- In2CrTiF8 [P-1, triclinic], (010) surface plane, top layer a half layer of In, then 2 F: r2SCAN+U+rVV10 Δz of surface In (positive away from the slab center) -0.33 Å
- Sc2Zr3C4 [C2/m], (001) surface, ending in Sc over C: r²SCAN Δz of surface Sc (positive away from the slab center) -0.11 Å
- Ba2CaReO6 [P-1], (211) surface, ending in O over O and Ba2CaReO2: r²SCAN Δz of surface O (positive away from the slab center) -0.23 Å
- orthorhombic BaSiO3, (001) surface plane, top layer O, then Ba: r²SCAN Δz of surface O (positive away from the slab center) -0.08 Å
- sillimanite (Al2SiO5), (210) surface plane, top layer a half layer of AlO, then a half layer of O, a half layer of O, a half layer of SiO2, a half layer of Al, a half layer of SiO2, a half layer of O, a half layer of O, AlO, Al, a half layer of AlO and O: r²SCAN Δz of surface O (positive away from the slab center) -0.06 Å, Δz of surface Al (positive away from the slab center) -1.01 Å
- K2Ir(NH3)Cl5 [Pnma], (100) surface, ending in H over NH2 (out of NH2Cl), Cl (out of NH2Cl) and IrCl2: r²SCAN Δz of surface H (positive away from the slab center) 0.06 Å
- beta′-MoO3 [P2_1/c, monoclinic], (001) surface plane, top layer a half layer of O, then Mo2O3, O, O, Mo2O3 and 4 O: r²SCAN Δz of surface O (positive away from the slab center) 0.14 Å
- rock-salt LaSb [Fm-3m, cubic], (111) surface plane, top layer a half layer of La, then Sb: r2SCAN+rVV10 Δz of surface La (positive away from the slab center) -0.41 Å
- CaSiTeO6 [P312, trigonal], (0001) surface plane, top layer a half layer of Ca, then 3 O: r²SCAN Δz of surface Ca (positive away from the slab center) -0.46 Å
- Ruddlesden–Popper Ba3Hf2S7 [I4/mmm, tetragonal], (101) surface plane, top layer a half layer of Ba, then S: r2SCAN+rVV10 Δz of surface Ba (positive away from the slab center) -0.47 Å
- Sn4Te3Se [Cmmm], (010) surface, ending in half a plane of Sn2Te2 over Sn2TeSe: r2SCAN+rVV10 Δz of surface Te (positive away from the slab center) -0.06 Å, Δz of surface Sn (positive away from the slab center) -0.20 Å
- YPd2Bi [Fm-3m, cubic], (111) surface plane, top layer a half layer of Bi, then Pd: r²SCAN Δz of surface Bi (positive away from the slab center) -0.11 Å